Computed values

r2SCAN gives SrAg2Zn in R3m an atomic volume of 24 Å³/atom.
r2SCAN gives Sr2Na4SeS3 in Cm an atomic volume of 25 Å³/atom.
PBEsol+D3 predicts that BaSrSO in I-4m2 has an atomic volume of 24 Å³/atom.
MACE-MPA-0 (machine-learned potential) predicts that LaRuIrP2 in I-4m2 has an atomic volume of 18 Å³/atom.
PBEsol predicts that FePt6 in Immm has an atomic volume of 15 Å³/atom.
PBEsol predicts that V3CrFe10 in Amm2 has an atomic volume of 11 Å³/atom.
r2SCAN predicts that ordered Sn0.25Ge0.75 in R3m has an atomic volume of 26 Å³/atom.
r2SCAN predicts that Zr3TiMo4Ge4 in Pm has an atomic volume of 17 Å³/atom.
PET-MAD-S 1.6 (machine-learned potential) gives Rh3Cu in P-6m2 an atomic volume of 13 Å³/atom.
PBEsol gives MgRuAs in P-62m an atomic volume of 15 Å³/atom.
PBEsol predicts that Ti2V3Al in Amm2 has an atomic volume of 15 Å³/atom.
r2SCAN predicts that ordered Hf0.2Ti0.8C in I4/mmm has an atomic volume of 11 Å³/atom.